Calculated properties

- B6P (space group R-3m, No. 166): GGA-PBE lowest Γ-point phonon frequency excluding acoustic modes (imaginary reported as negative) 328.0 cm^-1, average ε∞ 7.526, direction-averaged n(0) 2.743, birefringence Δn (ne − no) 0.000; vs experiment: refractive index 2.8 (at 589 nm, in the basal plane, 300 K)